We ran MACE-MPA-0 (machine-learned potential) on YInO3 in R3c and found that its shear modulus (Hill average) is 57.42 GPa, its Young's modulus (Hill average) is 152.2 GPa, its highest zone-centre vibration of the computed cell is 567.3 cm⁻¹, its energy of mixing from In2O3 and Y2O3 in the R-3c structure is 12.86 meV/atom, its Poisson's ratio (Hill average) is 0.325 and its longitudinal speed of sound in a polycrystal is 6.119 km/s.